Calculated properties

According to DFT-PBE, rhombohedral In4P3As [R-3m, #166] (-2.4% biaxial strain in the (10-10) plane) has an average DOS within approximately ±0.2 eV of the Fermi level of 0.507 states/eV per atom, an E_strain of 9.256 meV per atom and a mean in-plane stress (negative in compression) of -2.899 GPa.
According to DFT-r2SCAN, monoclinic HfTi3Si2Ge2 [Pm, #6] (-3.6% uniaxial strain along [100], other dimensions held) has an average DOS within approximately ±0.2 eV of the Fermi level of 0.251 states/eV per atom, an E_strain of 20.80 meV per atom and a uniaxial stress (+ tensile, − compressive) of -11.89 GPa.